Relaxed structures from a DFT study of Be on Ga's site at the threading edge (a-type) dislocation in GaN (P63mc)

They can include metastable forms and reference structures, such as a clean host or a free molecule. Learned potentials proposed many of the starting structures, and made any amorphous part.

The defect in the dipole's cell (BeGa339N340, charge -1), relaxed in r2SCAN:
680
Lattice="27.1075 0 -0.0001 1.6682 27.6389 -0.0003 0 0 10.3674" pbc="T T T"
Ga 19.48 0.192 0.002
Ga 22.84 0.229 0.001
Ga 16.115 0.281 0.001
Ga 26.241 0.376 0.001
Ga 2.546 0.544 0
Ga 12.711 0.472 0.001
Ga 5.944 0.684 0
Ga 9.311 0.657 0
Ga 17.838 2.936 0
Ga 21.155 2.908 0
Ga 24.487 2.971 -0.001
Ga 14.493 3.055 -0.001
Ga 7.634 3.453 0
Ga 18.024 8.419 0
Ga 21.158 8.377 0
Ga 24.297 8.425 -0.001
Ga 14.931 8.55 0
Ga 27.401 8.561 -0.001
Ga 19.619 11.161 0.001
Ga 22.698 11.161 0
Ga 16.572 11.29 -0.001
Ga 25.752 11.288 -0.001
Ga 18.442 19.75 0.002
Ga 23.863 19.727 0
Ga 26.88 19.939 -0.001
Ga 15.416 19.963 -0.001
Ga 21.123 22.325 0.043
Ga 24.72 22.527 0.002
Ga 17.557 22.561 0.003
Ga 19.432 25.13 0.006
Ga 22.845 25.106 0.005
Ga 16.002 25.338 0.002
Ga 26.281 25.278 0.002
Ga 2.582 25.451 -0.001
Ga 21.159 19.183 0.125
N 9.194 20.172 1.817
N 18.025 8.426 1.949
N 21.158 8.38 1.949
N 24.297 8.43 1.949
N 14.929 8.564 1.947
N 27.403 8.573 1.946
N 3.318 8.8 1.937
N 11.913 8.779 1.939
N 6.134 9.198 1.888
N 9.096 9.178 1.891
N 19.625 11.174 1.94
N 22.693 11.173 1.94
N 16.585 11.307 1.941
N 25.74 11.305 1.94
N 1.626 11.538 1.938
N 13.597 11.532 1.939
N 4.56 11.834 1.922
N 10.667 11.821 1.922
N 7.617 11.946 1.917
N 21.158 13.918 1.929
N 18.143 14.032 1.933
N 24.178 14.02 1.932
N 15.175 14.289 1.938
N 27.149 14.282 1.938
N 3.02 14.527 1.933
N 12.201 14.528 1.932
N 6.072 14.666 1.929
N 9.158 14.663 1.929
N 19.673 16.713 1.916
N 22.645 16.696 1.914
N 16.75 17.039 1.937
N 25.568 17.02 1.936
N 1.457 17.245 1.938
N 13.759 17.257 1.937
N 4.515 17.388 1.936
N 7.615 17.436 1.929
N 10.708 17.393 1.93
N 21.165 19.476 1.918
N 18.416 19.777 1.933
N 23.898 19.753 1.929
N 26.893 19.949 1.939
N 15.418 19.975 1.94
N 2.886 20.087 1.941
N 12.333 20.11 1.937
N 6.033 20.169 1.936
N 7.613 22.889 1.948
N 10.89 22.861 1.949
N 19.481 0.17 1.969
N 22.837 0.203 1.967
N 16.123 0.257 1.969
N 26.235 0.344 1.965
N 12.72 0.448 1.968
N 2.538 0.517 1.965
N 9.315 0.643 1.972
N 5.942 0.669 1.971
N 17.839 2.917 1.964
N 21.153 2.889 1.963
N 24.484 2.947 1.963
N 14.497 3.033 1.966
N 0.751 3.083 1.963
N 11.096 3.234 1.97
N 4.169 3.272 1.969
N 7.635 3.445 1.983
N 19.527 5.624 1.958
N 22.787 5.631 1.958
N 16.263 5.697 1.96
N 26.069 5.716 1.959
N 12.962 5.849 1.964
N 2.287 5.877 1.963
N 9.559 6.122 1.975
N 5.702 6.151 1.974
N 21.132 22.315 2.001
N 17.562 22.539 1.968
N 24.723 22.502 1.966
N 14.186 22.746 1.957
N 28.118 22.697 1.956
N 4.33 22.832 1.953
N 19.439 25.109 1.977
N 22.844 25.084 1.976
N 26.277 25.247 1.966
N 16.012 25.313 1.968
N 2.574 25.424 1.961
N 12.622 25.504 1.964
N 5.946 25.56 1.961
N 9.281 25.594 1.962
Ga 10.709 19.245 2.536
Ga 7.653 19.286 2.534
Ga 9.241 21.957 2.533
Ga 19.489 2.02 2.593
Ga 22.828 2.049 2.593
Ga 16.146 2.105 2.593
Ga 26.2 2.179 2.593
Ga 12.758 2.292 2.595
Ga 2.498 2.354 2.595
Ga 5.928 2.525 2.598
Ga 9.334 2.5 2.599
Ga 21.157 4.73 2.592
Ga 17.877 4.76 2.592
Ga 24.447 4.786 2.592
Ga 0.664 4.917 2.592
Ga 14.576 4.874 2.592
Ga 4.058 5.109 2.596
Ga 11.202 5.074 2.597
Ga 7.644 5.311 2.635
Ga 16.428 7.537 2.594
Ga 19.576 7.464 2.594
Ga 22.743 7.47 2.594
Ga 25.9 7.553 2.594
Ga 1.903 7.7 2.594
Ga 13.329 7.677 2.594
Ga 4.912 7.913 2.593
Ga 10.318 7.891 2.594
Ga 21.159 10.213 2.593
Ga 18.066 10.262 2.594
Ga 24.255 10.265 2.593
Ga 15.017 10.407 2.592
Ga 27.311 10.414 2.592
Ga 3.199 10.643 2.587
Ga 12.028 10.627 2.587
Ga 6.114 10.99 2.585
Ga 9.114 10.976 2.586
Ga 19.62 12.997 2.59
Ga 22.694 12.995 2.59
Ga 16.585 13.142 2.589
Ga 25.737 13.137 2.589
Ga 1.611 13.384 2.587
Ga 13.608 13.383 2.585
Ga 4.585 13.65 2.586
Ga 10.643 13.642 2.585
Ga 7.616 13.752 2.584
Ga 21.154 15.722 2.583
Ga 24.194 15.838 2.584
Ga 18.122 15.853 2.584
Ga 15.179 16.138 2.586
Ga 27.141 16.127 2.586
Ga 3.03 16.358 2.587
Ga 12.187 16.366 2.583
Ga 6.086 16.493 2.582
Ga 9.151 16.492 2.58
Ga 19.706 18.523 2.569
Ga 22.608 18.5 2.566
Ga 16.843 18.886 2.588
Ga 25.466 18.863 2.587
Ga 1.381 19.081 2.587
Ga 13.822 19.097 2.585
Ga 4.492 19.22 2.582
Ga 19.207 21.494 2.579
Ga 23.068 21.46 2.577
Ga 26.497 21.749 2.579
Ga 15.793 21.78 2.579
Ga 2.716 21.909 2.582
Ga 12.492 21.929 2.578
Ga 5.995 21.991 2.579
Ga 21.136 24.181 2.591
Ga 24.605 24.331 2.588
Ga 17.672 24.372 2.589
Ga 28.027 24.521 2.588
Ga 14.267 24.575 2.587
Ga 4.294 24.66 2.586
Ga 7.623 24.711 2.584
Ga 10.926 24.684 2.585
Ga 22.83 26.944 2.592
Ga 19.455 26.97 2.592
Ga 26.235 27.084 2.592
Ga 16.049 27.155 2.592
Ga 2.539 27.256 2.592
Ga 12.648 27.345 2.592
Ga 5.937 27.398 2.591
Ga 9.291 27.435 2.592
Ga 7.609 8.463 2.719
N 24.444 4.806 4.55
N 16.437 7.531 4.54
N 19.579 7.465 4.541
N 22.741 7.472 4.541
N 25.892 7.551 4.538
N 1.882 7.689 4.533
N 13.349 7.663 4.535
N 4.875 7.886 4.522
N 10.352 7.863 4.525
N 7.607 8.162 4.511
N 18.062 10.248 4.535
N 21.159 10.205 4.535
N 24.259 10.254 4.535
N 15.011 10.385 4.533
N 27.318 10.395 4.533
N 3.206 10.621 4.527
N 12.02 10.602 4.529
N 6.128 10.944 4.503
N 9.098 10.927 4.505
N 19.614 12.98 4.527
N 22.701 12.979 4.527
N 16.57 13.117 4.528
N 25.753 13.114 4.528
N 1.625 13.359 4.53
N 13.594 13.354 4.529
N 4.597 13.622 4.52
N 10.628 13.61 4.519
N 7.614 13.724 4.514
N 21.154 15.697 4.512
N 18.104 15.822 4.517
N 24.212 15.809 4.516
N 15.173 16.111 4.53
N 27.148 16.103 4.53
N 3.035 16.337 4.528
N 12.183 16.337 4.527
N 6.083 16.471 4.524
N 9.147 16.47 4.523
N 22.637 18.444 4.48
N 19.675 18.464 4.483
N 25.455 18.841 4.528
N 16.856 18.862 4.53
N 1.372 19.067 4.535
N 13.838 19.078 4.535
N 4.48 19.211 4.533
N 10.742 19.217 4.504
N 7.619 19.263 4.502
N 2.705 21.923 4.546
N 12.505 21.941 4.545
N 5.987 22.007 4.542
N 9.244 22.008 4.513
N 7.62 24.745 4.55
N 19.49 2.042 4.558
N 16.146 2.131 4.558
N 22.829 2.075 4.556
N 26.2 2.213 4.555
N 12.756 2.324 4.561
N 2.497 2.39 4.559
N 9.331 2.527 4.57
N 5.928 2.553 4.569
N 21.158 4.746 4.55
N 17.881 4.775 4.551
N 0.656 4.941 4.551
N 14.582 4.892 4.553
N 4.051 5.136 4.56
N 11.207 5.099 4.562
N 7.639 5.323 4.595
N 19.211 21.518 4.566
N 23.07 21.488 4.564
N 15.808 21.79 4.553
N 26.487 21.762 4.552
N 21.136 24.193 4.574
N 17.674 24.405 4.561
N 24.604 24.367 4.559
N 14.271 24.605 4.554
N 28.023 24.554 4.553
N 4.29 24.69 4.551
N 10.93 24.717 4.551
N 19.455 26.994 4.564
N 22.83 26.968 4.563
N 26.236 27.12 4.557
N 16.048 27.189 4.56
N 2.539 27.294 4.556
N 5.937 27.432 4.558
N 12.646 27.379 4.56
N 9.29 27.466 4.559
Ga 19.48 0.192 5.185
Ga 22.84 0.229 5.185
Ga 16.116 0.282 5.185
Ga 26.24 0.376 5.185
Ga 2.544 0.548 5.184
Ga 12.713 0.476 5.185
Ga 5.943 0.687 5.184
Ga 9.312 0.661 5.184
Ga 17.838 2.936 5.183
Ga 21.155 2.908 5.183
Ga 24.487 2.971 5.183
Ga 0.753 3.112 5.182
Ga 14.494 3.056 5.183
Ga 4.171 3.304 5.182
Ga 11.092 3.263 5.182
Ga 7.634 3.454 5.184
Ga 19.529 5.633 5.182
Ga 22.787 5.641 5.181
Ga 16.267 5.705 5.18
Ga 26.066 5.727 5.179
Ga 2.282 5.889 5.173
Ga 12.967 5.858 5.175
Ga 9.556 6.146 5.171
Ga 5.706 6.18 5.17
Ga 18.024 8.419 5.184
Ga 21.158 8.377 5.184
Ga 24.297 8.425 5.183
Ga 14.931 8.549 5.183
Ga 27.401 8.561 5.182
Ga 3.31 8.78 5.18
Ga 11.919 8.758 5.181
Ga 6.164 9.143 5.159
Ga 9.062 9.122 5.16
Ga 19.62 11.161 5.184
Ga 22.698 11.16 5.184
Ga 16.572 11.289 5.183
Ga 25.751 11.288 5.183
Ga 1.638 11.518 5.179
Ga 13.583 11.512 5.179
Ga 4.582 11.809 5.174
Ga 10.645 11.796 5.174
Ga 7.618 11.926 5.171
Ga 21.157 13.898 5.182
Ga 18.124 14.009 5.183
Ga 24.194 13.999 5.182
Ga 15.154 14.268 5.179
Ga 27.168 14.262 5.179
Ga 3.042 14.509 5.179
Ga 12.179 14.511 5.178
Ga 6.082 14.657 5.176
Ga 9.15 14.656 5.174
Ga 19.656 16.67 5.18
Ga 22.659 16.656 5.179
Ga 16.736 17.019 5.18
Ga 25.579 17.001 5.179
Ga 1.468 17.23 5.182
Ga 13.744 17.24 5.18
Ga 4.526 17.38 5.179
Ga 7.618 17.447 5.174
Ga 10.7 17.398 5.175
Ga 18.447 19.75 5.186
Ga 23.862 19.728 5.184
Ga 26.876 19.939 5.183
Ga 15.43 19.962 5.184
Ga 2.884 20.086 5.181
Ga 12.323 20.099 5.178
Ga 6.049 20.164 5.176
Ga 9.195 20.175 5.166
Ga 21.123 22.325 5.226
Ga 24.719 22.527 5.186
Ga 17.56 22.562 5.187
Ga 28.117 22.718 5.181
Ga 4.336 22.846 5.178
Ga 14.182 22.759 5.18
Ga 7.629 22.893 5.176
Ga 10.877 22.865 5.176
Ga 19.433 25.131 5.19
Ga 22.845 25.106 5.189
Ga 16.004 25.339 5.186
Ga 26.28 25.278 5.186
Ga 2.58 25.453 5.183
Ga 12.615 25.523 5.183
Ga 5.952 25.578 5.182
Ga 9.281 25.608 5.182
Ga 21.162 19.183 5.309
N 26.235 0.343 7.148
N 2.539 0.516 7.149
N 17.839 2.917 7.148
N 21.153 2.889 7.147
N 24.484 2.947 7.146
N 14.497 3.032 7.15
N 0.752 3.083 7.147
N 19.527 5.624 7.142
N 22.787 5.631 7.142
N 16.263 5.697 7.144
N 26.069 5.716 7.143
N 12.962 5.849 7.148
N 2.287 5.878 7.146
N 18.025 8.426 7.133
N 21.158 8.38 7.133
N 24.297 8.43 7.132
N 14.929 8.564 7.131
N 27.404 8.574 7.13
N 3.318 8.8 7.12
N 11.913 8.779 7.123
N 6.134 9.199 7.071
N 9.096 9.178 7.074
N 19.625 11.174 7.124
N 22.694 11.173 7.124
N 16.585 11.307 7.125
N 25.74 11.305 7.124
N 1.626 11.538 7.122
N 13.596 11.533 7.123
N 4.561 11.835 7.106
N 10.667 11.822 7.106
N 7.618 11.947 7.1
N 21.158 13.918 7.112
N 18.142 14.032 7.116
N 24.178 14.02 7.116
N 15.174 14.289 7.122
N 27.15 14.282 7.122
N 3.021 14.528 7.117
N 12.2 14.53 7.117
N 6.073 14.668 7.113
N 9.158 14.665 7.11
N 19.673 16.713 7.1
N 22.645 16.696 7.097
N 16.75 17.039 7.121
N 25.568 17.02 7.12
N 1.457 17.246 7.122
N 13.758 17.257 7.121
N 4.516 17.388 7.119
N 10.707 17.407 7.119
N 7.616 17.45 7.118
N 21.164 19.476 7.102
N 18.415 19.776 7.117
N 23.898 19.753 7.113
N 26.894 19.949 7.123
N 15.415 19.975 7.125
N 2.888 20.087 7.126
N 12.319 20.104 7.125
N 6.046 20.163 7.125
N 9.193 20.174 7.097
N 24.723 22.502 7.15
N 14.185 22.745 7.14
N 28.119 22.696 7.14
N 4.331 22.831 7.135
N 7.623 22.883 7.135
N 10.88 22.855 7.136
N 26.277 25.247 7.149
N 2.575 25.424 7.145
N 12.621 25.503 7.148
N 5.947 25.558 7.145
N 9.281 25.594 7.145
N 19.481 0.17 7.152
N 22.837 0.203 7.151
N 16.123 0.256 7.153
N 12.72 0.447 7.152
N 9.315 0.642 7.155
N 5.942 0.669 7.154
N 11.096 3.234 7.154
N 4.169 3.272 7.152
N 7.635 3.445 7.167
N 9.559 6.122 7.159
N 5.703 6.151 7.157
N 21.132 22.314 7.185
N 17.561 22.539 7.152
N 19.439 25.109 7.16
N 22.844 25.084 7.16
N 16.012 25.312 7.151
Ga 19.489 2.02 7.777
Ga 22.828 2.049 7.776
Ga 16.146 2.105 7.777
Ga 26.201 2.179 7.777
Ga 12.757 2.291 7.779
Ga 2.498 2.353 7.779
Ga 5.928 2.525 7.782
Ga 9.334 2.5 7.783
Ga 21.157 4.73 7.776
Ga 17.877 4.76 7.776
Ga 24.447 4.786 7.776
Ga 0.664 4.917 7.776
Ga 14.576 4.874 7.776
Ga 4.058 5.109 7.78
Ga 11.202 5.074 7.781
Ga 7.644 5.311 7.819
Ga 16.428 7.537 7.778
Ga 19.576 7.464 7.778
Ga 22.743 7.47 7.777
Ga 25.9 7.553 7.777
Ga 1.903 7.7 7.777
Ga 13.329 7.678 7.778
Ga 4.913 7.913 7.776
Ga 10.318 7.892 7.778
Ga 21.159 10.213 7.777
Ga 18.066 10.262 7.777
Ga 24.255 10.265 7.777
Ga 15.017 10.407 7.776
Ga 27.312 10.414 7.776
Ga 3.199 10.643 7.771
Ga 12.028 10.628 7.771
Ga 6.115 10.991 7.769
Ga 9.114 10.977 7.77
Ga 19.62 12.997 7.774
Ga 22.694 12.995 7.774
Ga 16.584 13.142 7.773
Ga 25.738 13.137 7.773
Ga 1.612 13.384 7.771
Ga 13.608 13.384 7.771
Ga 10.642 13.642 7.771
Ga 4.585 13.651 7.772
Ga 7.617 13.753 7.77
Ga 21.154 15.722 7.767
Ga 24.194 15.838 7.768
Ga 18.121 15.853 7.768
Ga 15.177 16.139 7.771
Ga 27.141 16.127 7.77
Ga 3.031 16.359 7.772
Ga 12.185 16.368 7.773
Ga 6.087 16.496 7.772
Ga 9.151 16.493 7.767
Ga 19.705 18.523 7.753
Ga 22.608 18.5 7.751
Ga 16.841 18.886 7.773
Ga 25.467 18.863 7.771
Ga 1.382 19.081 7.772
Ga 13.82 19.097 7.774
Ga 4.494 19.22 7.771
Ga 10.717 19.24 7.818
Ga 7.643 19.281 7.817
Ga 19.206 21.494 7.763
Ga 23.069 21.46 7.761
Ga 26.498 21.749 7.763
Ga 15.792 21.78 7.765
Ga 2.717 21.909 7.767
Ga 12.49 21.928 7.767
Ga 5.996 21.99 7.766
Ga 9.241 21.968 7.817
Ga 21.136 24.181 7.774
Ga 24.605 24.331 7.772
Ga 17.672 24.371 7.773
Ga 28.027 24.521 7.772
Ga 14.267 24.574 7.773
Ga 4.294 24.659 7.772
Ga 7.624 24.709 7.774
Ga 10.925 24.682 7.775
Ga 22.83 26.944 7.776
Ga 19.455 26.97 7.776
Ga 26.235 27.084 7.776
Ga 16.049 27.154 7.777
Ga 2.539 27.255 7.776
Ga 12.647 27.344 7.777
Ga 5.938 27.396 7.777
Ga 9.291 27.434 7.777
Ga 7.609 8.464 7.902
N 19.49 2.042 9.741
N 16.145 2.13 9.742
N 22.829 2.075 9.74
N 26.2 2.213 9.739
N 12.755 2.322 9.745
N 2.498 2.387 9.743
N 21.158 4.746 9.734
N 17.881 4.775 9.735
N 24.445 4.806 9.734
N 0.657 4.94 9.735
N 14.582 4.891 9.737
N 4.051 5.135 9.744
N 11.206 5.099 9.746
N 16.436 7.532 9.724
N 19.579 7.465 9.725
N 22.741 7.472 9.725
N 25.892 7.551 9.722
N 1.882 7.69 9.716
N 13.349 7.663 9.719
N 4.875 7.886 9.706
N 10.352 7.863 9.708
N 7.607 8.163 9.695
N 18.061 10.249 9.719
N 21.159 10.205 9.719
N 24.259 10.254 9.718
N 15.01 10.386 9.717
N 27.318 10.395 9.716
N 3.208 10.622 9.711
N 12.019 10.603 9.712
N 6.129 10.945 9.687
N 9.098 10.928 9.689
N 19.613 12.98 9.711
N 22.701 12.979 9.71
N 16.568 13.118 9.712
N 25.754 13.115 9.712
N 1.627 13.36 9.713
N 13.59 13.359 9.714
N 4.602 13.627 9.705
N 10.627 13.612 9.704
N 7.616 13.726 9.699
N 21.153 15.697 9.696
N 18.101 15.823 9.701
N 24.212 15.81 9.699
N 15.167 16.113 9.714
N 27.151 16.104 9.714
N 3.041 16.339 9.713
N 12.169 16.351 9.713
N 6.097 16.485 9.71
N 9.146 16.469 9.702
N 22.636 18.444 9.664
N 19.672 18.465 9.667
N 25.457 18.841 9.712
N 16.848 18.864 9.715
N 1.378 19.069 9.72
N 13.817 19.084 9.72
N 4.5 19.216 9.719
N 23.071 21.488 9.748
N 15.805 21.79 9.737
N 26.488 21.762 9.736
N 2.707 21.923 9.73
N 12.505 21.941 9.725
N 5.986 22.007 9.722
N 17.673 24.404 9.744
N 24.604 24.366 9.743
N 14.27 24.603 9.739
N 28.024 24.554 9.737
N 4.291 24.688 9.735
N 7.626 24.724 9.735
N 10.924 24.698 9.736
N 19.454 26.994 9.747
N 22.83 26.968 9.746
N 26.236 27.12 9.741
N 16.047 27.188 9.744
N 2.54 27.292 9.74
N 5.94 27.425 9.743
N 12.643 27.372 9.745
N 9.29 27.46 9.743
N 9.331 2.525 9.753
N 5.929 2.551 9.753
N 7.639 5.323 9.778
N 7.715 19.318 9.751
N 10.647 19.274 9.752
N 19.21 21.517 9.75
N 9.243 21.897 9.76
N 21.136 24.193 9.757
Ga 6.165 9.144 10.342
Ga 9.062 9.123 10.344
Ga 0.754 3.111 10.366
Ga 4.172 3.303 10.366
Ga 11.092 3.262 10.366
Ga 19.529 5.633 10.366
Ga 22.787 5.641 10.365
Ga 16.266 5.705 10.364
Ga 26.066 5.727 10.362
Ga 2.282 5.889 10.357
Ga 12.966 5.858 10.358
Ga 9.556 6.146 10.355
Ga 5.706 6.18 10.354
Ga 3.311 8.781 10.364
Ga 11.919 8.759 10.365
Ga 1.639 11.518 10.363
Ga 13.582 11.514 10.362
Ga 4.584 11.812 10.357
Ga 10.645 11.798 10.357
Ga 7.618 11.928 10.355
Ga 21.156 13.898 10.366
Ga 18.123 14.009 10.366
Ga 24.194 13.999 10.366
Ga 15.151 14.27 10.362
Ga 27.17 14.262 10.363
Ga 3.044 14.511 10.362
Ga 12.174 14.521 10.36
Ga 6.089 14.668 10.358
Ga 9.15 14.663 10.358
Ga 19.654 16.67 10.364
Ga 22.658 16.656 10.363
Ga 16.732 17.02 10.363
Ga 25.58 17.002 10.363
Ga 1.472 17.231 10.365
Ga 13.734 17.246 10.363
Ga 4.535 17.386 10.361
Ga 10.677 17.439 10.352
Ga 7.642 17.487 10.351
Ga 2.897 20.086 10.364
Ga 12.274 20.101 10.356
Ga 6.097 20.165 10.354
Be 9.198 20.162 10.358
Ga 28.119 22.717 10.364
Ga 4.343 22.842 10.362
Ga 7.654 22.849 10.354
Ga 10.851 22.823 10.354
Ga 14.175 22.755 10.363
Ga 12.608 25.511 10.366
Ga 5.96 25.566 10.364
Ga 9.281 25.597 10.364
